Compound & Space group & Method & Result \\
\hline
Ti2WMoC3 & Cm & r²SCAN & electrons per atom (filled shells, C 2p) 3.3; band centre from the Fermi level (filled shells, C 2p) -4.54 eV \\
Ni$_5$AuAl$_6$ & Cmmm & r²SCAN & electrons per atom (filled shells, Ni 3d) 9.0; band centre from the Fermi level (filled shells, Ni 3d) -2.31 eV; electrons per atom (filled shells, Au 5d) 9.5; band centre from the Fermi level (filled shells, Au 5d) -6.70 eV; electrons per atom (filled shells, Al 3p) 2.4; band centre from the Fermi level (filled shells, Al 3p) -4.69 eV \\
rhombohedral AgCl6Li2Tl & R3, #146 & r²SCAN & electrons per atom (filled shells, Tl 6s) 1.1; band centre from the valence band top (filled shells, Tl 6s) -6.38 eV; electrons per atom (filled shells, Tl 6p) 1.3; electrons per atom (filled shells, Ag 4d) 9.9; band centre from the valence band top (filled shells, Ag 4d) -1.51 eV; electrons per atom (filled shells, Cl 3p) 5.5 \\
K2Cd2Te2Se & C2/m & r2SCAN+rVV10 & electrons per atom (filled shells, Te 5p) 5.1; band centre from the valence band top (filled shells, Te 5p) -1.55 eV; electrons per atom (filled shells, Se 4p) 5.3; band centre from the valence band top (filled shells, Se 4p) -1.13 eV \\
LaPt2Al3 & C2/m & r²SCAN & electrons per atom (filled shells, La 5d) 2.1; band centre from the Fermi level (filled shells, La 5d) -2.63 eV; electrons per atom (filled shells, La 4f) 0.2; band centre from the Fermi level (filled shells, La 4f) -2.06 eV; electrons per atom (filled shells, Pt 5d) 9.0; band centre from the Fermi level (filled shells, Pt 5d) -3.99 eV \\
TlMnPuSe3 & Cmcm & r2SCAN+rVV10 & electrons per atom (filled shells, Pu 5f) 5.3; band centre from the valence band top (filled shells, Pu 5f) -0.73 eV; electrons per atom (filled shells, Se 4p) 4.6; band centre from the valence band top (filled shells, Se 4p) -2.79 eV \\
AgHg$_2$PO$_4$ & Pbam & r²SCAN & electrons per atom (filled shells, Ag 4d) 9.9; band centre from the valence band top (filled shells, Ag 4d) -2.76 eV; electrons per atom (filled shells, Hg 5d) 9.9; band centre from the valence band top (filled shells, Hg 5d) -5.83 eV; electrons per atom (filled shells, P 3p) 1.0; band centre from the valence band top (filled shells, P 3p) -5.48 eV \\
Mg$_2$Pt$_6$B & P4/mmm & r²SCAN & electrons per atom (filled shells, Pt 5d) 9.1; band centre from the Fermi level (filled shells, Pt 5d) -3.26 eV; electrons per atom (filled shells, B 2p) 2.6; band centre from the Fermi level (filled shells, B 2p) -5.94 eV \\
FeSn$_2$V$_3$(PO$_4$)$_6$ & P1 & r2SCAN+U & electrons per atom (filled shells, V 3d) 2.9; band centre from the valence band top (filled shells, V 3d) -3.53 eV; electrons per atom (filled shells, P 3p) 1.0; band centre from the valence band top (filled shells, P 3p) -6.60 eV; electrons per atom (filled shells, O 2p) 5.0; band centre from the valence band top (filled shells, O 2p) -4.40 eV \\
SrSn$_2$Bi & P4/mmm & r2SCAN+rVV10 & electrons per atom (filled shells, Bi 6p) 3.5; band centre from the Fermi level (filled shells, Bi 6p) -2.58 eV \\
Cd$_4$Be$_3$Si$_3$O$_{12}$S & P-43n & r²SCAN & electrons per atom (filled shells, Cd 4d) 9.9; band centre from the valence band top (filled shells, Cd 4d) -6.08 eV; electrons per atom (filled shells, Si 3p) 0.9; band centre from the valence band top (filled shells, Si 3p) -3.71 eV; electrons per atom (filled shells, O 2p) 5.2; band centre from the valence band top (filled shells, O 2p) -2.27 eV \\
BaAlBrCl$_4$ & C2/m & r2SCAN+rVV10 & electrons per atom (filled shells, Ba 5p) 6.0; band centre from the valence band top (filled shells, Ba 5p) -11.55 eV; electrons per atom (filled shells, Al 3p) 1.4; electrons per atom (filled shells, Br 4p) 5.8; band centre from the valence band top (filled shells, Br 4p) -0.39 eV; electrons per atom (filled shells, Cl 3p) 5.5 \\